Relaxed structures from a DFT study of these cases:
- tetrakis(dimethylamido)hafnium adsorbed on a full inhibitor layer of octylphosphonic acid (bound by OctPO3H2 + OH* → PC8H18O3* + H2O; 4.1 per nm²) on amorphous SiO2 with 4.1 OH per nm²
- the reaction [C8H17O3P]H* + Hf(NMe2)4 → [C8H17O3P]Hf(NMe2)3* + HNMe2 (Hf(NMe2)4 = tetrakis(dimethylamido)hafnium) at a full inhibitor layer of octylphosphonic acid (bound by OctPO3H2 + OH* → PC8H18O3* + H2O; 4.1 per nm²) on amorphous SiO2 with 4.1 OH per nm²
- tetrakis(dimethylamido)hafnium adsorbed on a full inhibitor layer of octylphosphonic acid (bound by OctPO3H2 + OH* → PC8H18O3* + H2O; 4.1 per nm²), less one molecule per cell, on amorphous SiO2 with 4.1 OH per nm²
- the reaction [C8H17O3P]H* + Hf(NMe2)4 → [C8H17O3P]Hf(NMe2)3* + HNMe2 (Hf(NMe2)4 = tetrakis(dimethylamido)hafnium) at a full inhibitor layer of octylphosphonic acid (bound by OctPO3H2 + OH* → PC8H18O3* + H2O; 4.1 per nm²), less one molecule per cell, on amorphous SiO2 with 4.1 OH per nm²
- the reaction O-H* + Hf(NMe2)4 → O-Hf(NMe2)3* + HNMe2 (Hf(NMe2)4 = tetrakis(dimethylamido)hafnium) at a full inhibitor layer of octylphosphonic acid (bound by OctPO3H2 + OH* → PC8H18O3* + H2O; 4.1 per nm²), less one molecule per cell, on amorphous SiO2 with 4.1 OH per nm²

They can include metastable forms and reference structures, such as a clean host or a free molecule. Learned potentials proposed many of the starting structures, and made any amorphous part.

A slab (C48H121HfN4O70P5Si29), relaxed in r2SCAN+rVV10 with the first 34 atoms held:
278
Lattice="12.0481 0 0 -0.1842 12.0409 0 0 0 37.5" pbc="T T F"
H 6.495 8.504 6
H 1.397 2.37 6.221
H 5.891 4.253 6.189
H 11.44 11.547 6.236
O 0.269 11.591 6.618
O 0.771 2.226 6.933
O 8.161 3.645 7.092
H 10.633 4.226 7.212
Si 6.606 3.958 7.436
Si 6.571 8.685 7.449
Si 0.771 0.764 7.654
O 7.192 10.182 7.744
H 2.94 4.14 7.884
Si 9.444 3.98 8.027
O 5.941 2.668 8.148
O 7.549 7.546 8.092
O 5.076 8.57 8.086
O 2.237 0.405 8.21
O 6.488 5.182 8.481
O 9.145 0.083 8.704
O 11.695 0.874 8.784
O 9.067 5.368 8.81
O 3.884 10.753 8.875
O 9.703 2.679 8.951
Si 7.654 6.183 8.968
Si 7.948 10.878 9.001
Si 3.326 0.06 9.347
Si 10.2 1.178 9.301
Si 4.285 9.267 9.312
O 8.806 9.659 9.647
O 2.968 8.441 9.835
O 6.863 11.426 10.101
O 5.329 9.28 10.562
O 2.308 11.819 10.685
Si 3.003 4.293 9.324
O 2.972 5.886 9.472
O 4.472 1.168 9.666
Si 5.362 2.526 9.683
O 4.377 3.759 9.98
O 1.794 3.557 10.114
O 7.338 6.431 10.544
Si 2.83 7.024 10.577
O 10.282 1.082 10.909
O 6.477 2.648 10.889
Si 9.208 9.464 11.202
O 1.375 6.829 11.27
O 10.713 9.971 11.391
O 11.698 3.253 11.474
Si 1.266 3.306 11.626
O 4.123 7.023 11.572
O 8.992 7.97 11.749
Si 7.104 11.457 11.703
O 8.995 3.171 11.768
Si 10.417 2.372 11.893
Si 4.944 8.399 11.908
Si 7.649 7.08 11.994
Si 2 0.311 12.12
O 7.82 0.861 12.148
Si 7.567 2.456 12.088
O 8.24 10.4 12.086
O 1.948 1.938 12.208
O 0.312 11.837 12.258
O 6.388 8.003 12.507
O 1.626 4.586 12.572
Si 1.092 6.115 12.707
Si 11.441 10.603 12.68
O 5.842 11.105 12.662
O 3.902 9.221 12.846
O 7.905 6.056 13.203
O 0.249 9.356 13.247
O 11.601 6.142 13.251
O 2.703 11.612 13.266
O 10.705 1.891 13.397
O 7.259 2.808 13.672
O 1.856 7.143 13.724
O 10.384 11.262 13.717
Si 3.278 10.248 13.934
Si 1.066 8.45 14.308
Si 5.874 11.17 14.292
Si 10.399 0.682 14.421
O 4.08 4.638 14.442
O 6.257 0.652 14.683
H 3.171 4.399 14.746
Si 11.056 6.561 14.744
Si 7.898 6.34 14.84
O 9.526 6.953 14.793
O 7.076 10.175 14.794
O 8.854 0.908 14.873
Si 7.454 1.709 14.871
O 6.194 5.841 14.894
O 2.193 9.469 14.867
O 4.494 10.65 14.917
H 9.821 9.396 15.05
H 3.926 7.472 15.305
O -0.055 7.809 15.295
O 1.566 4.208 15.53
P 4.914 5.346 15.569
O 7.394 7.819 15.572
O 11.402 0.674 15.674
O 11.309 5.316 15.778
H 9.257 10.856 15.84
O 8.322 5.153 15.937
P 7.679 9.281 15.919
C 9.373 9.778 15.965
H 11.604 1.522 16.112
C 3.943 6.749 16.125
H 2.918 6.378 16.229
O 7.252 2.258 16.409
P 0.416 4.447 16.425
O 5.162 4.404 16.733
O 11.694 3.143 16.846
H 11.262 9.911 16.843
H 4.937 2.816 17.118
H 3.08 9.033 17.066
H 10.738 3.371 17.203
H 5.429 7.807 17.249
C 10.278 9.567 17.172
O 6.971 9.568 17.253
O 5.021 1.876 17.448
C 4.436 7.391 17.417
H 10.4 8.513 17.412
H 6.774 10.579 17.402
O 6.481 11.986 17.371
H 6.341 4.675 17.538
P 8.561 4.936 17.468
P 6.512 1.414 17.555
O 9.423 3.741 17.708
H 1.077 6.339 17.705
H 10.263 6.552 17.786
H 2.887 4.578 17.903
C 0.859 5.292 17.949
C 3.503 8.5 17.92
H 0.452 11.199 17.916
O 7.157 4.88 18.142
H 8.657 7.244 18.075
H 9.508 11.35 18.079
H 4.554 6.619 18.184
H 4.792 10.191 18.199
C 9.292 6.37 18.251
H 2.846 0.245 18.413
H 2.653 8.046 18.447
C 9.866 10.366 18.401
C 2.058 4.618 18.616
H -0.017 5.286 18.607
H 11.788 0.462 18.654
H 9.212 1.597 18.681
H 1.804 3.577 18.838
C 4.199 9.52 18.824
H 9.02 9.884 18.902
C 0.031 11.538 18.869
H 1.933 1.585 19.053
C 7.128 1.915 19.151
H 7.054 3.001 19.213
C 2.415 0.644 19.338
H 3.443 10.153 19.298
H 5.742 8.147 19.439
C 11.029 10.558 19.369
C 8.534 1.442 19.523
H 4.539 4.594 19.543
H 11.509 9.593 19.57
H 8.515 0.369 19.737
H 2.722 6.361 19.702
C 9.46 6.132 19.757
H 6.39 1.506 19.851
H 9.978 5.181 19.92
C 2.544 5.296 19.892
C 5.095 8.907 19.892
H 6.543 10.495 19.855
C 1.162 11.738 19.863
H 4.224 1.656 19.954
H 11.249 7.294 20.027
H 11.122 2.095 20.147
H 1.607 10.765 20.107
H 8.471 6.029 20.217
H 9.766 8.214 20.183
C 3.523 0.916 20.34
H 10.648 10.909 20.335
C 3.833 4.646 20.383
C 10.23 7.255 20.435
H 8.949 3.286 20.522
H 4.084 0.007 20.564
H 4.478 8.38 20.63
C 5.994 9.908 20.603
C 9.06 2.215 20.728
H 3.624 3.608 20.661
H 1.771 5.246 20.671
H 0.944 0.087 20.806
C 10.519 1.921 21.048
H 6.508 4.759 21.039
H 7.527 8.453 20.986
H 5.398 10.627 21.18
H 10.636 0.858 21.294
H 3.116 1.292 21.284
H 4.681 6.402 21.283
H 8.578 10.693 21.4
C 4.51 5.353 21.546
C 6.984 9.23 21.539
H 8.437 2.007 21.607
H 1.079 2.602 21.558
H 10.96 3.826 21.942
C 5.843 4.713 21.911
C 10.285 7.128 21.95
H 3.224 10.203 21.875
H 5.691 3.646 22.116
C 11.076 2.762 22.189
H 10.699 6.153 22.235
H 10.774 9.197 22.169
C 7.962 10.21 22.166
H 9.26 7.148 22.343
H 0.105 8.134 22.35
H 6.425 8.705 22.325
H 3.847 5.359 22.422
H 6.443 1.173 22.542
C 0.495 2.472 22.48
H 8.538 4.725 22.592
C 11.09 8.244 22.603
H 7.422 10.99 22.708
H 0.606 1.416 22.761
H 3.989 8.018 22.795
H 6.693 6.428 22.887
H 8.636 9.72 22.871
H 1.808 10.098 22.928
C 2.857 10.426 22.888
H 3.165 3.064 22.995
H 2.856 11.515 23.005
H 4.781 0.886 23.065
H 10.481 2.596 23.096
C 6.531 5.365 23.104
H 1.034 4.396 23.277
H 11.408 10.985 23.269
C 5.781 1.147 23.425
C 7.859 4.702 23.448
C 1.094 3.342 23.578
H 7.715 3.653 23.718
H 5.728 2.174 23.822
C 3.625 8.347 23.779
C 2.54 2.976 23.887
H 2.602 7.954 23.888
N 3.661 9.788 23.91
H 5.862 5.332 23.973
H 8.301 0.584 24.075
C 10.923 8.287 24.117
H 2.618 1.944 24.243
H 8.361 5.199 24.282
C 11.197 10.821 24.328
N 6.244 0.211 24.422
H 9.852 8.355 24.351
H 0.486 3.25 24.485
H 11.264 7.337 24.545
H 4.248 7.871 24.541
H 6.848 9.239 24.549
H 10.119 10.944 24.469
H 0.684 9.335 24.624
H 2.97 3.623 24.655
C 11.656 9.443 24.796
C 7.566 0.554 24.896
H 11.698 11.615 24.886
Hf 4.784 10.869 25.233
H 7.583 1.548 25.372
H 6.775 7.839 25.631
C 6.894 8.934 25.604
H 7.732 11.865 25.63
H 11.515 9.366 25.879
H 7.913 9.167 25.953
H 1.768 10.824 26.051
H 1.678 0.524 26.263
N 5.88 9.619 26.384
N 3.508 11.936 26.405
C 2.094 11.706 26.605
H 3.596 1.983 26.762
H 5.204 1.261 26.926
C 4.139 1.087 27.1
H 1.853 11.55 27.667
C 5.919 9.267 27.781
H 5.755 8.189 27.931
H 3.984 1.003 28.186
H 6.892 9.511 28.233
H 5.145 9.808 28.327

A slab (C48H121HfN4O70P5Si29), relaxed in r2SCAN+rVV10 with the first 34 atoms held:
278
Lattice="12.0481 0 0 -0.1842 12.0409 0 0 0 37.5" pbc="T T F"
H 6.495 8.504 6
H 1.397 2.37 6.221
H 5.891 4.253 6.189
H 11.44 11.547 6.236
O 0.269 11.591 6.618
O 0.771 2.226 6.933
O 8.161 3.645 7.092
H 10.633 4.226 7.212
Si 6.606 3.958 7.436
Si 6.571 8.685 7.449
Si 0.771 0.764 7.654
O 7.192 10.182 7.744
H 2.94 4.14 7.884
Si 9.444 3.98 8.027
O 5.941 2.668 8.148
O 7.549 7.546 8.092
O 5.076 8.57 8.086
O 2.237 0.405 8.21
O 6.488 5.182 8.481
O 9.145 0.083 8.704
O 11.695 0.874 8.784
O 9.067 5.368 8.81
O 3.884 10.753 8.875
O 9.703 2.679 8.951
Si 7.654 6.183 8.968
Si 7.948 10.878 9.001
Si 3.326 0.06 9.347
Si 10.2 1.178 9.301
Si 4.285 9.267 9.312
O 8.806 9.659 9.647
O 2.968 8.441 9.835
O 6.863 11.426 10.101
O 5.329 9.28 10.562
O 2.308 11.819 10.685
Si 3.002 4.29 9.324
O 2.965 5.882 9.476
O 4.472 1.168 9.665
Si 5.363 2.525 9.684
O 4.378 3.759 9.98
O 1.795 3.547 10.112
O 7.333 6.431 10.543
Si 2.83 7.025 10.578
O 10.279 1.082 10.909
O 6.475 2.644 10.894
Si 9.206 9.459 11.202
O 1.377 6.84 11.275
O 10.714 9.957 11.394
O 11.696 3.254 11.473
Si 1.264 3.303 11.625
O 4.123 7.023 11.572
Si 7.103 11.456 11.703
O 8.992 3.17 11.773
O 8.987 7.966 11.75
Si 10.415 2.373 11.893
Si 4.941 8.4 11.909
Si 7.642 7.079 11.993
Si 1.995 0.307 12.12
Si 7.565 2.452 12.094
O 8.238 10.397 12.085
O 7.82 0.858 12.153
O 1.943 1.935 12.211
O 0.306 11.834 12.248
O 6.385 8.005 12.509
O 1.625 4.588 12.563
Si 1.092 6.117 12.705
Si 11.439 10.599 12.678
O 5.837 11.105 12.658
O 3.896 9.219 12.847
O 7.893 6.051 13.2
O 11.597 6.147 13.237
O 0.254 9.362 13.258
O 2.688 11.603 13.27
O 10.705 1.894 13.396
O 7.254 2.801 13.679
O 1.852 7.135 13.736
O 10.377 11.264 13.705
Si 3.27 10.241 13.94
Si 1.063 8.446 14.317
Si 5.87 11.162 14.287
Si 10.402 0.681 14.417
O 4.058 4.666 14.472
O 6.266 0.638 14.69
Si 11.05 6.557 14.73
H 3.15 4.42 14.777
Si 7.889 6.336 14.835
O 9.52 6.944 14.784
O 7.066 10.159 14.783
O 8.861 0.916 14.886
Si 7.453 1.705 14.881
O 6.184 5.849 14.895
O 2.197 9.455 14.883
O 4.488 10.649 14.916
H 9.815 9.36 15.044
O -0.067 7.804 15.295
H 3.972 7.517 15.415
O 1.55 4.168 15.49
P 4.915 5.353 15.591
O 7.396 7.813 15.582
O 11.414 0.658 15.661
H 9.234 10.853 15.747
O 11.307 5.304 15.752
O 8.31 5.142 15.927
P 7.676 9.279 15.916
C 9.368 9.789 15.939
H 11.611 1.506 16.105
C 3.97 6.754 16.198
H 2.935 6.402 16.283
O 7.235 2.245 16.42
P 0.404 4.416 16.387
O 5.181 4.397 16.74
O 11.665 3.12 16.802
H 11.272 9.983 16.785
H 4.907 2.812 17.109
C 10.289 9.675 17.149
H 10.718 3.362 17.174
O 6.965 9.574 17.245
H 3.134 8.998 17.26
O 4.979 1.866 17.425
H 5.472 7.727 17.385
H 6.758 10.585 17.394
O 6.446 11.982 17.402
P 8.567 4.957 17.46
C 4.469 7.321 17.525
H 10.401 8.647 17.486
P 6.471 1.412 17.559
H 6.354 4.691 17.554
H 10.23 6.622 17.606
O 9.426 3.763 17.712
H 1.117 6.272 17.699
H 2.886 4.502 17.892
C 0.863 5.229 17.919
H 9.604 11.565 17.899
H 0.579 11.259 17.963
H 8.646 7.265 18.065
C 3.555 8.417 18.086
O 7.171 4.919 18.151
C 9.323 6.412 18.177
H 4.567 6.507 18.249
C 9.886 10.585 18.3
H 4.9 10.042 18.416
H 11.992 0.607 18.646
C 2.034 4.501 18.578
H -0.016 5.238 18.573
H 2.701 7.952 18.596
H 9.142 1.656 18.696
H 1.768 3.449 18.723
H 3.074 0.161 18.79
H 8.993 10.187 18.794
C 0.121 11.64 18.883
C 4.276 9.386 19.026
C 7.057 1.949 19.154
H 6.964 3.035 19.195
C 11.005 10.759 19.319
H 2.225 1.544 19.434
H 11.351 7.522 19.447
C 8.468 1.509 19.543
H 3.538 10.041 19.498
H 4.52 4.588 19.565
H 11.405 9.777 19.589
C 2.558 0.53 19.682
C 9.685 6.198 19.652
H 5.65 7.854 19.714
H 8.471 0.441 19.782
H 10.223 5.249 19.757
H 2.595 6.188 19.796
H 6.88 9.966 19.808
H 6.317 1.541 19.852
C 2.472 5.104 19.908
C 1.164 11.705 19.988
H 11.033 2.276 20.063
C 5.146 8.745 20.107
H 8.772 6.097 20.247
C 10.548 7.34 20.174
H 9.954 8.26 20.203
H 1.5 10.685 20.222
H 10.59 11.174 20.244
C 3.79 4.503 20.38
H 8.83 3.385 20.519
H 3.663 3.428 20.556
C 6.217 9.691 20.637
H 4.386 1.205 20.656
C 8.993 2.32 20.724
H 1.691 4.961 20.667
H 0.869 0.034 20.904
C 3.515 0.581 20.863
H 4.518 8.396 20.937
C 10.473 2.081 20.988
H 6.424 5.08 21.037
H 5.76 10.629 20.975
H 0.897 8.244 21.067
H 3.69 11.622 21.122
H 10.634 1.022 21.221
H 8.913 10.103 21.304
H 1.067 2.677 21.525
H 11.692 6.116 21.516
H 4.328 6.256 21.499
C 11.193 7.093 21.532
H 7.41 8.102 21.46
H 8.409 2.087 21.626
C 4.365 5.167 21.623
H 3.019 0.984 21.749
H 10.983 3.99 21.849
C 7.051 9.095 21.765
H 5.887 3.662 21.916
C 5.808 4.758 21.887
C 0.174 8.161 21.892
H 11.728 9.137 21.962
C 11.054 2.928 22.113
C 8.234 9.97 22.152
H 10.426 7.033 22.315
C 0.452 2.565 22.429
H 6.059 0.631 22.499
H 3.742 4.94 22.497
H 8.392 5.742 22.508
H 7.904 10.968 22.46
H 2.814 8.72 22.597
H 6.412 8.928 22.641
H 0.501 1.5 22.691
H 1.242 10.675 22.796
H 10.449 2.805 23.019
H 8.808 9.544 22.978
H 3.135 2.881 23.145
H 1.306 6.825 23.124
H 8.176 4.136 23.187
C 6.371 5.346 23.175
H 6.114 6.411 23.214
C 0.934 7.856 23.177
H 1.127 4.431 23.262
C 7.88 5.182 23.294
H 5.589 11.121 23.307
C 2.117 8.786 23.442
C 5.759 0.164 23.451
H 9.736 0.619 23.509
H 10.712 11.321 23.453
H 4.717 0.468 23.636
C 1.06 3.379 23.563
C 1.734 10.244 23.671
H 6.802 2.56 23.89
H 2.616 10.853 23.88
C 2.433 2.869 23.983
H 5.871 4.883 24.034
H 0.243 7.888 24.03
C 10.413 0.017 24.116
H 2.37 1.836 24.339
H 8.257 5.538 24.256
H 2.664 8.418 24.315
H 0.382 3.354 24.424
H 7.314 7.743 24.449
N 6.629 0.558 24.537
H 11.211 0.676 24.496
H 1.05 10.341 24.518
H 5.034 8.747 24.692
C 6.528 1.983 24.784
H 2.864 3.473 24.785
H 5.502 2.277 25.057
N 9.507 11.423 25.189
C 7.566 8.241 25.395
H 8.642 8.437 25.384
H 10.839 9.796 25.494
H 7.191 2.291 25.597
C 5.394 9.237 25.611
N 6.823 9.468 25.565
H 4.847 10.182 25.705
Hf 7.551 11.361 25.719
C 10.368 10.628 26.042
H 7.363 7.522 26.204
H 5.103 8.598 26.458
H 11.175 11.23 26.486
H 9.798 10.192 26.874
N 7.612 0.024 27.632
H 9.371 1.165 27.562
H 5.652 11.022 28.057
C 8.551 0.935 28.248
H 8.073 1.886 28.532
C 6.35 11.719 28.533
H 5.959 0.564 28.843
H 8.99 0.511 29.164
H 6.72 11.234 29.449

A slab (C48H121HfN4O70P5Si29), relaxed in r2SCAN+rVV10 with the first 34 atoms held:
278
Lattice="12.0481 0 0 -0.1842 12.0409 0 0 0 37.5" pbc="T T F"
H 6.495 8.504 6
H 1.397 2.37 6.221
H 5.891 4.253 6.189
H 11.44 11.547 6.236
O 0.269 11.591 6.618
O 0.771 2.226 6.933
O 8.161 3.645 7.092
H 10.633 4.226 7.212
Si 6.606 3.958 7.436
Si 6.571 8.685 7.449
Si 0.771 0.764 7.654
O 7.192 10.182 7.744
H 2.94 4.14 7.884
Si 9.444 3.98 8.027
O 5.941 2.668 8.148
O 7.549 7.546 8.092
O 5.076 8.57 8.086
O 2.237 0.405 8.21
O 6.488 5.182 8.481
O 9.145 0.083 8.704
O 11.695 0.874 8.784
O 9.067 5.368 8.81
O 3.884 10.753 8.875
O 9.703 2.679 8.951
Si 7.654 6.183 8.968
Si 7.948 10.878 9.001
Si 3.326 0.06 9.347
Si 10.2 1.178 9.301
Si 4.285 9.267 9.312
O 8.806 9.659 9.647
O 2.968 8.441 9.835
O 6.863 11.426 10.101
O 5.329 9.28 10.562
O 2.308 11.819 10.685
Si 2.996 4.291 9.327
O 2.949 5.883 9.483
O 4.471 1.17 9.666
Si 5.361 2.528 9.683
O 4.376 3.762 9.978
O 1.793 3.546 10.119
O 7.338 6.429 10.544
Si 2.827 7.027 10.585
O 10.281 1.075 10.908
O 6.479 2.65 10.887
Si 9.211 9.466 11.202
O 1.382 6.847 11.302
O 10.72 9.961 11.402
O 11.701 3.242 11.491
Si 1.268 3.302 11.635
O 4.129 7.022 11.567
O 8.993 7.972 11.742
Si 7.105 11.458 11.699
O 9.003 3.165 11.772
Si 10.42 2.357 11.901
Si 4.946 8.397 11.909
Si 7.654 7.081 11.992
Si 1.996 0.305 12.122
O 7.821 0.861 12.148
Si 7.571 2.456 12.085
O 8.244 10.405 12.084
O 1.951 1.933 12.215
O 0.304 11.838 12.261
O 6.391 7.999 12.507
O 1.626 4.588 12.572
O 5.831 11.106 12.639
Si 1.103 6.119 12.733
Si 11.451 10.59 12.69
O 3.903 9.214 12.852
O 7.928 6.061 13.199
O 0.292 9.358 13.243
O 11.61 6.153 13.278
O 2.692 11.597 13.268
O 10.7 1.858 13.4
O 7.263 2.808 13.669
O 10.391 11.227 13.742
O 1.867 7.134 13.765
Si 3.277 10.24 13.942
Si 1.084 8.455 14.328
Si 5.869 11.167 14.267
Si 10.395 0.655 14.432
O 3.993 4.876 14.481
O 6.26 0.646 14.659
O 7.07 10.16 14.748
H 3.1 4.602 14.815
Si 7.918 6.344 14.834
Si 11.059 6.593 14.762
O 9.529 6.993 14.798
O 8.85 0.898 14.882
Si 7.452 1.704 14.862
O 6.23 5.813 14.888
O 2.214 9.462 14.9
O 4.497 10.655 14.912
H 9.763 9.508 15.137
O -0.058 7.845 15.31
O 1.555 4.257 15.496
P 4.935 5.427 15.601
H 4.334 7.729 15.626
O 7.379 7.81 15.575
O 11.397 0.657 15.686
O 11.307 5.361 15.815
O 8.371 5.145 15.91
P 7.605 9.282 15.919
H 9.161 10.9 16.021
H 11.604 1.516 16.101
C 9.282 9.813 16.065
H 3.093 6.704 16.324
C 4.173 6.893 16.315
O 7.214 2.247 16.396
P 0.411 4.455 16.409
O 5.131 4.396 16.698
O 11.691 3.137 16.777
H 4.861 2.814 16.998
H 11.134 9.9 17.029
H 10.724 3.336 17.138
O 6.786 9.555 17.19
O 4.927 1.865 17.309
C 10.149 9.493 17.273
P 8.57 4.859 17.433
H 10.296 8.42 17.382
H 6.608 10.563 17.359
O 6.399 11.988 17.373
P 6.413 1.419 17.51
H 6.332 4.615 17.478
O 9.405 3.636 17.636
C 4.663 7.229 17.725
H 5.743 7.387 17.715
H 4.208 9.34 17.708
H 1.13 6.27 17.764
H 2.887 4.459 17.911
H 10.296 6.427 17.916
C 0.875 5.222 17.964
O 7.155 4.815 18.077
H 11.727 11.63 18.092
H 8.688 7.133 18.155
H 2.875 8.315 18.198
C 9.297 6.237 18.314
C 3.959 8.455 18.304
H 2.059 0.886 18.424
H 4.487 6.366 18.375
H 9.234 11.097 18.376
C 2.047 4.486 18.612
H -0.001 5.218 18.622
C 9.672 10.113 18.581
H 1.767 3.442 18.791
H 8.871 9.512 19.024
C 6.908 1.944 19.141
H 1.577 10.511 19.147
H 9.061 1.765 19.18
H 6.898 3.032 19.185
C 11.716 11.486 19.178
H 3.902 11.758 19.173
C 2.113 0.569 19.472
H 11.462 9.372 19.51
C 10.848 10.281 19.54
H 8.199 0.287 19.626
H 11.446 0.355 19.591
H 6.417 8.431 19.621
C 8.198 1.377 19.727
H 4.529 4.434 19.678
H 2.72 6.185 19.746
H 5.906 10.106 19.672
C 1.099 11.351 19.67
H 6.065 1.597 19.751
C 9.366 5.901 19.811
C 4.274 8.702 19.78
C 3.569 0.383 19.869
H 4.093 1.338 19.864
H 9.831 4.917 19.943
C 2.51 5.123 19.916
H 1.666 1.379 20.061
C 5.707 9.115 20.101
H 8.346 5.815 20.202
H 3.598 9.475 20.16
H 11.173 6.982 20.264
H 4.036 7.793 20.346
H 9.711 7.932 20.422
C 3.755 4.431 20.457
H 3.524 3.374 20.645
C 10.133 6.94 20.613
H 10.5 10.372 20.576
H 10.925 2.391 20.748
H 1.705 5.09 20.662
H 1.098 11.082 20.734
H 3.471 11.994 20.872
C 8.268 1.739 21.209
H 8.195 2.828 21.317
H 6.373 4.515 21.41
H 8.127 9.132 21.386
H 9.792 0.25 21.564
H 1.214 3.109 21.572
H 4.516 6.117 21.556
C 5.986 9.145 21.599
H 7.439 10.728 21.608
H 7.374 1.334 21.696
C 4.319 5.052 21.726
C 10.709 2.191 21.807
C 9.518 1.247 21.934
C 7.367 9.688 21.949
H 0.276 0.775 21.963
H 5.886 8.129 22.005
C 10.107 6.662 22.108
H 5.225 9.747 22.113
H 2.724 10.088 22.084
H 10.434 3.158 22.248
C 5.606 4.38 22.184
H 5.447 3.296 22.26
H 10.537 5.671 22.304
H 9.064 6.616 22.448
H 2.733 1.368 22.452
C 11.964 1.667 22.493
H 3.568 5.009 22.525
H 11.881 7.794 22.547
C 1.034 2.699 22.573
H 3.527 7.86 22.829
H 10.39 8.691 22.753
C 10.853 7.71 22.921
H 1.17 9.82 22.894
H 9.295 1.122 23
C 2.204 10.167 23.049
H 4.484 11.969 23.013
C 2.332 2.129 23.127
H 6.413 0.111 23.238
H 3.099 2.896 23.243
H 0.698 3.542 23.189
H 8.222 4.415 23.211
H 2.141 11.235 23.302
H 6.276 5.99 23.445
C 7.669 9.606 23.44
H 11.71 1.332 23.507
C 6.13 4.904 23.516
C 5.431 0.32 23.693
H 5.315 1.416 23.721
H 2.003 7.544 23.672
H 8.623 10.08 23.688
C 2.992 8.019 23.776
H 7.722 8.563 23.768
C 7.43 4.235 23.943
H 7.302 3.152 24.027
H 6.886 10.097 24.024
H 2.181 1.659 24.104
N 2.881 9.424 24.091
H 5.365 4.751 24.286
C 10.881 7.41 24.414
H 11.437 6.48 24.586
H 3.534 7.488 24.563
H 9.858 7.222 24.767
H 0.441 8.778 24.838
H 7.78 4.607 24.908
N 5.134 11.769 25.005
H 10.887 9.436 25.11
C 11.498 8.534 25.236
H 0.411 11.181 25.317
H 7.362 0.014 25.479
H 5.645 8.676 25.622
Hf 3.587 10.559 25.617
H 0.638 0.847 25.789
C 6.357 0.221 25.883
H 6.29 1.312 26.027
C 0.71 11.867 26.111
N 2.12 11.739 26.391
C 11.627 8.201 26.715
C 5.445 8.568 26.696
H 0.207 7.319 26.861
H 5.239 7.504 26.883
H 6.109 11.788 26.866
H 2.584 1.714 26.991
H 0.093 11.647 26.995
N 4.34 9.414 27.103
H 10.651 7.99 27.16
H 6.377 8.825 27.222
H 0.031 9.025 27.271
C 2.754 0.687 27.35
H 3.828 0.584 27.545
H 2.238 0.582 28.316
C 4.053 9.318 28.514
H 3.784 8.292 28.804
H 3.218 9.97 28.776
H 4.92 9.61 29.126
